Computed values

* Ba2FeO5 (I4mm), spins parallel: HSE06 hybrid DFT largest on-site spin moment 2.482 μ_B
* Pb4S3 (R-3m): PET-OMat-S (machine-learned potential) formation enthalpy -0.35 eV per atom
* MnAu₆Ag₂ (C2/m, #12): DFT (PBEsol) cell volume per atom 16.6 A^3/atom
* ordered BeZnS₀.₅Te₁.₅ (Pmm2, #25): PBEsol+U threshold energy for strong absorption (10 per micrometer) 3.028 eV, optical reflectance for 589 nm light 27.12 %, n(589 nm) 3.172, extinction coefficient at 589 nm 0.040, n(193 nm) 1.655, extinction coefficient at 193 nm 2.722
* RbTlLi₂Cd₂Te₄ (C222, #21): DFT (PBEsol) wavenumber of the lowest-lying optical phonon at the Brillouin zone centre (negative if imaginary) 12.24 cm-1, mean clamped-ion dielectric constant 8.361, directionally averaged long-wavelength refractive index 2.892
* TiNb₃CN₃ (P3m1, #156), +0.8% biaxial strain in the (0001) plane: DFT (PBEsol) cell volume per atom 10.6 A^3/atom
* epsilon-Ag₃Sn: DFT (PBEsol) N(E) within ~0.2 eV of EF 0.259 states/eV per atom
* Ag2Bi2ZrO4Se2 (I4/mmm), +1.5% biaxial strain in the (001) plane: r2SCAN meta-GGA a-axis length 3.890 Å, c-axis length 24.63 Å, mass density 8.440 g/cm^3, ⟨dNN⟩ 2.475 Å, shortest bond length from O to its first coordination sphere 2.303 Å, longest center-to-vertex distance in the O coordination polyhedron 2.750 Å
* BaMoSe₃ (P6₃/mmc, #194), at 1 GPa: r2SCAN meta-GGA N(E) within ~0.2 eV of EF 0.388 states/eV per atom, spin polarisation near the Fermi level 66.20 %, largest on-site spin moment 1.386 μ_B
* L12 Fe₃Ga (Pm3̄m, #221), -2.25% uniaxial strain along [111]: r²SCAN+rVV10 N(E) within ~0.2 eV of EF 0.384 states/eV per atom, average vF 3.538 10⁵ m/s, spin polarisation near the Fermi level -48.23 %, largest on-site spin moment 2.525 μ_B, E_strained − E_unstrained 6.557 meV atom⁻¹, stress along the uniaxial loading direction (positive for tension) -7.839 GPa; vs experiment: unstrained Fe3Ga (Fm-3m): ordered moment = 1.5 μB (for Fe, 298 K, site A)
* Ge₂SnTe₄ (C2/m, #12): r2SCAN meta-GGA cell volume per atom 30.4 A^3/atom
* LaCuGe (P-6m2), +1.5% biaxial strain in the (0001) plane, other dimensions held: DFT (PBEsol) wavenumber of the lowest-lying optical phonon at the Brillouin zone centre (negative if imaginary) 100.9 cm-1